An O atom (bonded to 2 In and 1 Ga; 3.63 Å from the defect) at an O vacancy (charge +2; the missing O was bonded to 1 Ga and 2 Zn; nearest metals Zn at 2.6 Å, Zn at 2.8 Å, Zn at 2.9 Å, Ga at 2.9 Å and Ga at 3.5 Å) in InGaZnO₄ in the amorphous phase was studied in r2SCAN (remark: not checked against measurements; a learned potential made the glass; without the cell's charged background, about 0.2 eV higher per unit of positive charge; with the core hole its sign may differ), where its initial-state O 1s core-level shift (CLS) from the mean O binding energy in the defect-free film equals 0.06 eV and its initial-state contribution to the O 1s binding energy shift, referenced to the same atom with no defect present equals 0.08 eV.